{"compound": "GdMgGaO4", "space_group": "Pnma", "system": "temperature: 300", "method": "Boltzmann equation in r²SCAN", "remark": "without scattering by spins", "orientation-averaged phonon thermal conductivity at room temperature from r²SCAN Boltzmann transport calculations [W/(m·K)]": 4.70, "lowest directional κL at room temperature (r2SCAN) [W/(m·K)]": 3.25, "ratio of maximum to minimum directional lattice thermal conductivity at room temperature from the Boltzmann transport equation with the r2SCAN functional": 2.07}
{"compound": "CsGeTaS5", "space_group": "P-1", "method": "HSE06", "computed electronic band gap [eV]": 1.71, "experimental value": "CsGeTaS5 (triclinic): band gap = 1.99 eV"}
{"compound": "Cu2GeTeS2", "space_group": "Imm2", "system": "temperature: 300", "method": "Boltzmann equation in the hybrid HSE06", "average lattice thermal conductivity at room temperature from the Boltzmann transport equation (HSE06) [W/(m·K)]": 4.28, "lattice thermal conductivity along the least conductive direction at room temperature (BTE, HSE06) [W/(m·K)]": 3.44, "κL anisotropy (max/min) at room temperature from the HSE06 phonon BTE": 1.62, "average phonon linewidth-to-frequency ratio at room temperature from the Boltzmann transport equation with HSE06 [%]": 3.13, "wave-like tunneling fraction of κL at room temperature from the Boltzmann transport equation with HSE06 [%]": 2.36}
{"compound": "GdZnGa", "space_group": "P63/mmc", "system": "(0001) surface", "method": "r2SCAN", "surface energy [J m-2]": 1.20}